Computed values

We ran rVV10 on a two-dimensional crystal of monoclinic ZrV2Te6 (C2/m, monoclinic) (number of layers: 2) (remark: doubtful: the cells may differ in a second way, such as a distortion that only some of them made, so their differences needn't come from the stated change) and found that its N(E) within ~0.2 eV of EF is 0.588 states/eV per atom, its spin polarisation in the vicinity of the Fermi level is 64.63 % and its maximum site-projected spin moment is 1.469 μ_B.

When a (100) slab of Ni2AuZn (~8 Å thick, indexed on the ordered crystal's axes, outermost Au replaced by Ag) is calculated with GGA-PBEsol (remark: doubtful: the cells may differ in a second way, such as a distortion that only some of them made, so their differences needn't come from the stated change), the N(E) within ~0.2 eV of EF is 1.026 states/eV per atom, the spin polarisation in the vicinity of the Fermi level is -29.33 % and the maximum site-projected spin moment is 0.177 μ_B.

We ran optB88-vdW on Hf3S2SeTe3 (P31m) and found that its N(E) within ~0.2 eV of EF is 0.137 states/eV per atom, its modulus of rigidity (Hill average) is 20.86 GPa, its E_VRH is 51.74 GPa, its C11 is 102.8 GPa, its C12 is 21.96 GPa and its C13 is 12.33 GPa.

When the (110) facet of cubic TiV2Mo (Fm-3m, cubic) (4.3 Å thick) is calculated with DFT-LDA, the N(E) within ~0.2 eV of EF is 1.611 states/eV per atom.

We ran DFT-LDA on the (110) surface of MoRu3Al2 (P4/mmm) (6.3 Å film) and found that its N(E) within ~0.2 eV of EF is 0.975 states/eV per atom.

We ran MS1 on the (10-10) surface of ZrTiSn (P-62m) (19.3 Å film) and found that its N(E) within ~0.2 eV of EF is 0.876 states/eV per atom.

When the (101) facet of tetragonal Sc6C2Bi3 (I4/mmm, tetragonal) (13.0 Å thick) is calculated with BEEF-vdW, the N(E) within ~0.2 eV of EF is 0.499 states/eV per atom.

When the (101) facet of tetragonal Pd3ZnIn2 (P4/mmm, tetragonal) (9.0 Å thick) is calculated with HSE, the N(E) within ~0.2 eV of EF is 0.309 states/eV per atom.

When the (11-20) surface of Ti3TaC2N2 (R-3m) (4.6 Å film) is calculated with r²SCAN, the N(E) within ~0.2 eV of EF is 0.408 states/eV per atom.

When a (110) slab of ZnAl3 (parent-cubic {100} orientation, with a thickness of about 8 Å) is calculated with GGA-PBEsol, the N(E) within ~0.2 eV of EF is 0.446 states/eV per atom.

When the (100) facet of tetragonal dizirconium silicide (Zr2Si) (I4/mmm, tetragonal) (5.8 Å thick) is calculated with GGA-PBEsol, the N(E) within ~0.2 eV of EF is 1.091 states/eV per atom.

We ran r²SCAN+SOC on the (110) facet of tetragonal Ti2NbPd (P4/mmm, tetragonal) (11.2 Å thick) and found that its N(E) within ~0.2 eV of EF is 1.226 states/eV per atom.

When the (11-20) facet of hexagonal Ti4InGeC2 (P-6m2, hexagonal) (6.2 Å thick) is calculated with HSE, the N(E) within ~0.2 eV of EF is 0.402 states/eV per atom.

When orthorhombic LaRhAl2 (Cmcm, orthorhombic) is calculated with HSE, the N(E) within ~0.2 eV of EF is 0.466 states/eV per atom.

We ran HSE on the (010) surface of CaRhZn (Pnma) (6.6 Å film) and found that its N(E) within ~0.2 eV of EF is 0.363 states/eV per atom.

When monoclinic Sr4Mg3Zn2 (C2/m, monoclinic) is calculated with r²SCAN+rVV10, the N(E) within ~0.2 eV of EF is 0.747 states/eV per atom.

When a (010) slab of Zr2O (about 8 Å thick, with titanium in place of the outermost zirconium) is calculated with HSE, the N(E) within ~0.2 eV of EF is 0.243 states/eV per atom, the spin polarisation in the vicinity of the Fermi level is 6.86 % and the maximum site-projected spin moment is 1.002 μ_B.

We ran r²SCAN on the (11-20) facet of trigonal SrLaIr2Ga2 (P-3m1, trigonal) (6.4 Å thick) and found that its N(E) within ~0.2 eV of EF is 0.581 states/eV per atom.

We ran vdW-DF-cx on the (100) facet of tetragonal CaHf2Ir2 (I4/mmm, tetragonal) (4.4 Å thick) (remark: doubtful) and found that its N(E) within ~0.2 eV of EF is 0.894 states/eV per atom.

When the (001) facet of orthorhombic LaNiSnSi (Cmcm, orthorhombic) (6.5 Å thick) is calculated with SOGGA, the N(E) within ~0.2 eV of EF is 0.891 states/eV per atom.

We ran GGA-PBEsol on the (110) facet of tetragonal Ni4Zn (I4/m, tetragonal) (7.8 Å thick) and found that its N(E) within ~0.2 eV of EF is 1.545 states/eV per atom, its spin polarisation in the vicinity of the Fermi level is -66.85 % and its maximum site-projected spin moment is 0.489 μ_B.

When a (110) film of ZrAg4 (about 14 Å thick ({210} on the underlying cubic axes), with Cu for the outermost Ag) is calculated with GGA-PBEsol, the N(E) within ~0.2 eV of EF is 0.476 states/eV per atom.

When the (110) facet of monoclinic In3Se2S2 (C2/m, monoclinic) (3.7 Å thick) is calculated with BEEF-vdW, the N(E) within ~0.2 eV of EF is 0.673 states/eV per atom.

We ran SG4 on the (001) facet of orthorhombic MgY2 (Cmcm, orthorhombic) (13.5 Å thick) and found that its N(E) within ~0.2 eV of EF is 1.396 states/eV per atom.

When the (11-20) facet of trigonal Sc3Sb2S (P-3m1, trigonal) (5.9 Å thick) is calculated with GGA-PBEsol, the N(E) within ~0.2 eV of EF is 0.506 states/eV per atom.

When a (001) slab of Mg4Y3Cu2 (~8 Å thick, indexed on the ordered crystal's axes, outermost Y replaced by Sc) is calculated with WC (remark: doubtful), the N(E) within ~0.2 eV of EF is 0.827 states/eV per atom.

We ran PBEsol+SOC on the (100) facet of tetragonal UPAs (P4/nmm, tetragonal) (7.6 Å thick) (remark: doubtful) and found that its N(E) within ~0.2 eV of EF is 1.826 states/eV per atom, its maximum site-projected spin moment is 0.959 μ_B and its magnitude of the largest atomic orbital magnetic moment is 1.182 μ_B.

We ran r²SCAN on the (100) facet of orthorhombic W4Mo4Cr (Fmmm, orthorhombic) (8.8 Å thick) (remark: doubtful) and found that its N(E) within ~0.2 eV of EF is 0.783 states/eV per atom.

When IrTe5 (C2/m) is calculated with MS1, the N(E) within ~0.2 eV of EF is 0.480 states/eV per atom.

We ran BLYP on the (110) facet of monoclinic La8PtAu2 (C2/m, monoclinic) (10.0 Å thick) and found that its N(E) within ~0.2 eV of EF is 1.403 states/eV per atom.

We ran r²SCAN+SOC on the (100) facet of tetragonal MgLaIrGe2 (I-4m2, tetragonal) (12.5 Å thick) and found that its N(E) within ~0.2 eV of EF is 0.486 states/eV per atom.

We ran GGA-PBEsol on the (110) facet of cubic RuRhAl2 (Fm-3m, cubic) (4.2 Å thick) (remark: doubtful) and found that its N(E) within ~0.2 eV of EF is 1.113 states/eV per atom.